Simulation summary

crystal, symmetry, case, functional, remark, result
tetragonal TiIrRhSn, I-4m2, -, HSE06, -, density of states within about 0.4 eV of the Fermi level 0.147 states/eV per atom; highest zone-centre vibration of the computed cell 315.0 cm⁻¹; energy of mixing from TiRh2Sn and TiIr2Sn in the I4/mmm structure -13.67 meV/atom
cubic cobalt digermanide, Fm-3m, -, r²SCAN, -, volume 14.6 Å³/atom
orthorhombic Al3InO4, Amm2, -, PBEsol, -, theoretical band gap 2.15 eV
rhombohedral Pb4SiGe3, R3m, -, r²SCAN, -, formation energy 0.31 eV/atom
tetragonal TiAuIn2, P4/mmm, -, PBEsol, -, lowest optical phonon at the zone centre (negative if imaginary) 59.34 cm⁻¹; resistivity from phonons at 300 K (in the basal plane) 22.88 μΩ cm; resistivity from phonons at 300 K (along c) 16.06 μΩ cm; electron-phonon coupling constant λ 0.258; electrons' mean free path at 300 K 8.695 nm
Ba5Ca3Cd2, P1, -, HSE06, -, longitudinal speed of sound in a polycrystal 2.437 km/s; transverse speed of sound in a polycrystal 1.380 km/s; elastic Debye temperature 125.4 K
trigonal CaHg2Sb2, P-3m1, -, LDA, without LO-TO splitting, highest zone-center phonon frequency 149 cm-1
rhombohedral CrSbF6, R-3, "+1.5% shear, axes [1-100] and [0001]", HSE06, -, mean distance to the nearest neighbour 1.948 Å; shortest distance from Sb to its first shell of neighbours 2.188 Å; longest distance from Sb to its first shell of neighbours 2.199 Å
cubic Cs2AuI, Fm-3m, -, SevenNet-l3i5 (machine-learned potential), -, lowest optical phonon at the zone centre (negative if imaginary) 30.66 cm⁻¹
rhombohedral LaPdAuZn, R3m, keeping the LaPdCuZn lattice, PBEsol, -, density of states within about 0.2 eV of the Fermi level 0.459 states/eV per atom; mean Fermi velocity 5.865 10⁵ m/s
KLi5Bi2, P3m1, -, SG4, -, lowest optical phonon at the zone centre (negative if imaginary) 30.27 cm⁻¹
orthorhombic NbW2C2N, Amm2, -, PBEsol, -, density of states within about 0.2 eV of the Fermi level 0.139 states/eV per atom; shear modulus (Hill average) 264.0 GPa; Young's modulus (Hill average) 642.9 GPa; Poisson's ratio (Hill average) 0.218; longitudinal speed of sound in a polycrystal 7.437 km/s; transverse speed of sound in a polycrystal 4.468 km/s